First-principles data

Crystal	Symmetry	Case	Functional	Average DOS within approximately ±0.2 eV of the Fermi level [states/eV per atom]
CrRhTe	Cmcm, orthorhombic	at a pressure of 4 GPa	optB86b-vdW	0.490